DFT results

Hf5N4 (I4/m), (100) surface, 7.1 Å film by BLYP → density of states within about 0.2 eV of the Fermi level 0.488 states/eV per atom
NiCd3 (Pm-3m), (111) surface, 9.5 Å film by BLYP (remark: doubtful) → density of states within about 0.2 eV of the Fermi level 0.616 states/eV per atom
Co2 Ge2 Ni1(11-20) slab (#187), t_film = 7.7 Å by r2SCAN+rVV10 (remark: not the ground state) → density of states within about 0.2 eV of the Fermi level 0.603 states/eV per atom, spin polarisation near the Fermi level -19.87 %, largest spin moment on one atom 1.629 μB
Nb1 W1(001) slab (#129), t_film = 6.5 Å by r2SCAN+SOC → density of states within about 0.2 eV of the Fermi level 1.427 states/eV per atom